{"compound": "MnGa", "space_group": "Cmcm", "method": "LDA", "total magnetic moment per atom [μB per atom]": 1.30}
{"compound": "Mg4YSc3Ir2", "space_group": "Amm2", "system": "ε_biax = -2.25% in the (010) plane, all other strains zero", "method": "PET-OMAD-S (machine-learned potential)", "lowest ω_opt(Γ) (< 0 if imaginary) [cm⁻¹]": 105.6}
{"compound": "PtMnS4", "space_group": "P2/m", "method": "HSE", "remark": "not the ground state", "maximum spin magnetic moment on a single atom [μB]": 3.449}
{"compound": "wurtz-kesterite Cu2ZnSiS4", "system": "ε_biax = +2.4% in the (100) plane, all other strains zero", "observed": "unstrained Cu2ZnSiS4 (wurtz-stannite, Pmn21): smallest direct gap = 3.39 eV (single crystal, E perpendicular to c, extrapolated to 0 K, piezoreflectance)", "method": "DD-r2SCANH", "calculated Eg^dir [eV]": 3.042}
{"compound": "BaYF5", "space_group": "P4/mmm", "system": "(001) biaxial strain, ε = -2.25%", "method": "GGA-PBEsol", "static dielectric constant κ": 11.9}
{"compound": "MoWO3", "space_group": "R3c", "method": "vdW-DF2", "remark": "doubtful: it includes the strain energy of another functional's geometry", "energy of mixing ΔE_mix (reference states: Mo2O3 and W2O3, both in space group R-3c) [meV per atom]": -12.81}
{"compound": "Bi2In2S5O", "space_group": "P1", "system": "ε_biax = -2.25% in the (010) plane, all other strains zero", "method": "GGA-PBEsol", "static dielectric constant κ": 32.1}
{"compound": "Li2CaGeSe2S2", "space_group": "Fmm2", "method": "GGA-PBEsol", "remark": "without LO-TO splitting", "highest optical phonon frequency at Γ [cm⁻¹]": 391}
{"compound": "SnSb3", "space_group": "R-3m", "method": "GGA-PBEsol", "remark": "without LO-TO splitting", "highest optical phonon frequency at Γ [cm⁻¹]": 131}
{"compound": "MgRhSb", "space_group": "F-43m", "method": "GGA-PBEsol", "V/N [Å3/atom]": 19.7}
{"compound": "B2NP", "space_group": "P-4m2", "system": "ε_biax = +3% in the (110) plane, all other strains zero", "method": "PET-OMat-S (machine-learned potential)", "strain-induced change in total energy [meV per atom]": 25.89, "mean in-plane stress (negative in compression) [GPa]": 15.14}
{"compound": "ordered Cd0.8Zn0.2S0.6Se0.4", "space_group": "R3m", "method": "PET-OMAD-S (machine-learned potential)", "lowest ω_opt(Γ) (< 0 if imaginary) [cm⁻¹]": 25.72}